wurtzite ZnO (space group P63mc), Ag on Zn's site next to N on O's site, charge +1, spin 1/2, about Cs symmetry, nucleus: Zn with 4 O at 1.92 to 2.10 Å, 2.83 Å from the atom with the most spin, mean of 2 alike; r2SCAN on HSE06 geometries (remark: this charge is never the stable one; the ground state is unsure); zinc-67 nuclear quadrupole coupling constant (NQCC) 37.1 MHz; net unpaired spin inside the atomic Voronoi polyhedron 0.015 electrons
Al2 supported on 4H-SiC(0001) with one H bonded to every surface Si atom, most stable structure located, not reacted with the substrate; PBEsol (remark: the same calculation in r2SCAN+rVV10 missed its lab check); Eb = [n E_adatom/slab − E_cluster/slab − (n − 1) E_slab]/n 0.55 eV; E_detach (one atom to an isolated adatom) 1.10 eV
excess oxygen atom in a-Ti₃₈B₂₅N₃₇, averaged over structural models; r2SCAN on a learned potential's geometries (remark: a learned potential made the glass); average site-to-site jump length along the minimum-barrier percolating pathway 1.2 Å
amorphous GeSe2, reaction Se-Se + H2 → Se-H + H-Se of one molecule with one Se-Se bond, at one 2.31 Å bond picked for a low transition state and for a low product, with the attacked Se bonded to 1 Se and 1 Ge, and the leaving Se to 1 Se and 1 Ge at an angle of 100° to the bond; PBE0-D3(BJ) on r2SCAN+rVV10 geometries (remark: not checked against measurements; a learned potential made the glass); insertion energy of the intact molecule from the gas phase to a site beside the bond in the empty glass -0.14 eV
the reaction Cu(P(CH3)3)(Cp)* + H* → Cu(P(CH3)3)* + CpH* on Al-terminated θ-CuAl2(001) precovered with 16.4 H per nm², 1.83 nm² cell; optB88-vdW//rev-vdW-DF2 (remark: the same calculation in rev-vdW-DF2 missed its lab check on clean surfaces' barriers; the barrier may be too high, as the path starts above the reactants' lowest state; the surface itself rearranges; the layer rearranges into a higher form than its reference, and a lower one may exist; may include a further rebuilding of the surface; DFT didn't follow the whole path; the clean surface's cell may differ in width; the clean surface's value is doubtful; it binds differently on the clean surface); change in transition-state energy from the clean surface, with both energies relative to the gas 1.55 eV
reaction SiCl₄* → SiCl₃* + Cl* on Si-terminated TaSi₂(101̄2) precovered with 3.9 N(CH₃)₂ per nm², surface cell area 1.53 nm²; r2SCAN+rVV10//rev-vdW-DF2 (remark: the same calculation in rev-vdW-DF2 missed its lab check on clean surfaces' barriers; the barrier may be too low, as DFT didn't follow the whole path); activation energy (Ea) relative to the adsorbed reactant state 1.48 eV; TS energy vs. gas-phase reactant 1.05 eV
isolated F adatom on a freestanding 2H-phase MoS₂ monolayer biaxially stretched by 4%; r2SCAN+rVV10 (remark: a shallow level, mostly set by the cell's size; such values missed their lab check); trap level Et − Ev (1+/0) 0.42 eV; trap depth Ec − Et (1+/0) 0.46 eV; ε(+1/0) vs. vacuum -5.48 eV
O vacancy with 2 N in place of 2 O beside it near the interface of amorphous HfO₂ on amorphous SiO₂, 0.3 Å from interface 1 on the amorphous HfO₂ side; r²SCAN (remark: one site in one model; involves a charge at which two N have bonded as N2 or its anion; the defect moves or rebonds away from this site; includes a wider rearrangement of the stack; an unsure charge correction; the same calculation in HSE06 missed its lab check); defect level (+4/0) above EV of a-HfO₂ 1.43 eV
the reaction Ni(CH2CHCH2)2* → Ni(CH2CHCH2)* + CH2CHCH2* on Ni-terminated δ-Ni2Si(100) (axes b < a < c) precovered with 13.4 Si per nm², 1.05 nm² cell; r2SCAN+rVV10//rev-vdW-DF2 (remark: the same calculation in rev-vdW-DF2 missed its lab check on clean surfaces' barriers; the surface itself rearranges; the clean surface was searched harder than the layer; it binds differently on the clean surface); change in transition-state energy from the clean surface, with both energies relative to the gas 0.01 eV
bilayer of a-Al₂O₃ on top of a-InGaZnO₄, Al atom (bonded to 4 O at 1.78 to 1.86 Å and 1 Cl at 2.49 Å; bonded to the added Cl; at the interface) at an O vacancy with added 2 Cl (charge +2; 1.2 Å into the amorphous InGaZnO4 from the interface) in a stack; r2SCAN ΔSCF on HSE06 geometries (remark: atoms' shifts narrowly missed their lab check; one small model of the interface; includes a wider rearrangement of the stack; the frozen core made Al's shifts 12% off in test molecules); Al 2p BE shift (reference: mean peak position inside the amorphous Al₂O₃, defect absent) 0.79 eV
a-InGaZnO (In:Ga:Zn = 4:1:1), O atom (bonded to 1 In and 2 Ga; 3.22 Å from the defect) at an O vacancy (charge +2; the missing O was bonded to 2 In and 1 Ga; nearest metals In at 2.3 Å, Ga at 2.6 Å, In at 2.8 Å, Zn at 3.0 Å and In at 3.8 Å); r²SCAN (remark: not checked against measurements; a learned potential made the glass; without the cell's charged background, about 0.2 eV higher per unit of positive charge; with the core hole its sign may differ); O 1s binding energy shift in the initial-state approximation, relative to the O mean in the pristine film 0.06 eV; initial-state contribution to the O 1s binding energy shift, referenced to the same atom with no defect present 0.00 eV
bare AlN(101̄0), reaction N2H4(g) → NH2* + NH2* (dissociative adsorption; NH2 goes to the Al atom and NH2 to the N atom) at two top atoms that face each other across a trough (bare Al and bare N), 1.23 nm² supercell; transition-state theory on rev-vdW-DF2//r2SCAN+rVV10 (remark: r2SCAN+rVV10 missed its lab check on barriers); log10 of the reaction rate per free site (s⁻¹) from the gas phase at 1 Torr and 1100 °C 3.7; log10 of the reaction rate per free site (s⁻¹) from the gas phase at 1 Torr and 1350 °C 3.7; log10 of the reaction rate per free site (s⁻¹) from the gas phase at 1 Torr and 1600 °C 3.7; log10 surface reaction rate constant (s⁻¹, from the adsorbed state, 1100 °C) 6.6; log10 surface reaction rate constant (s⁻¹, from the adsorbed state, 1350 °C) 8.0; log10 surface reaction rate constant (s⁻¹, from the adsorbed state, 1600 °C) 9.0